Simulation summary

- monoclinic HfO2 [P21/c], Mg on Hf's site next to Y on Hf's site, charge 0, spin 1/2, about C1 symmetry, nucleus: O with 1 O at 1.32 Å, 1 Hf at 2.26 Å and 1 Y at 2.39 Å, 1.32 Å from the atom with the most spin: PBEsol on HSE06 geometries isotropic hyperfine interaction with the oxygen-17 nucleus -20.5 MHz, anisotropic ¹⁷O hyperfine coupling constant b (A∥ = a + 2b) -58.4 MHz, Voronoi spin population of the atom 0.335 electrons
- α-alumina [R-3c], defect pair of a Zr dopant on an Al site and a Si dopant on an Al site (Zr(Al)–Si(Al)), charge +1, spin 1/2, about C1 symmetry, nucleus: O with 4 Al at 1.89 to 1.99 Å, 3.05 Å from the atom with the most spin: DD-PBE0 on HSE06 geometries (remark: this charge is never the stable one) isotropic hyperfine interaction with the oxygen-17 nucleus -9.45 MHz, anisotropic ¹⁷O hyperfine coupling constant b (A∥ = a + 2b) -1.18 MHz, nuclear quadrupole coupling constant of ¹⁷O 2.48 MHz, Voronoi spin population of the atom 0.012 electrons
- beta-gallium oxide, Ir dopant on a Ga site (Ir(Ga)), charge +1, spin 1/2, on the Ga site with 6 O at a mean 2.00 Å, about Cs symmetry, nucleus: O with 3 Ga at 1.91 to 2.14 Å and 1 Ir at 1.99 Å, 1.99 Å from the atom with the most spin: hybrid DFT (HSE06) isotropic hyperfine interaction with the oxygen-17 nucleus -1.04 MHz, anisotropic ¹⁷O hyperfine coupling constant b (A∥ = a + 2b) -5.86 MHz, nuclear quadrupole coupling constant of ¹⁷O 3.55 MHz, quadrupole asymmetry parameter 0.88, Voronoi spin population of the atom 0.032 electrons, p-orbital spin population in the atom's PAW sphere 0.015 electrons
- baddeleyite (zirconia), defect pair of a F interstitial defect and a Ga dopant on a Zr site (F(i)–Ga(Zr)), charge -1, spin 1/2, about C1 symmetry, nucleus: O with 1 O at 2.07 Å and 3 Zr at 2.09 to 2.17 Å, 2.07 Å from the atom with the most spin: DD-PBE0 on HSE06 geometries (remark: this charge is never the stable one) isotropic hyperfine interaction with the oxygen-17 nucleus -50.0 MHz, anisotropic ¹⁷O hyperfine coupling constant b (A∥ = a + 2b) -59.3 MHz, nuclear quadrupole coupling constant of ¹⁷O -3.93 MHz, Voronoi spin population of the atom 0.354 electrons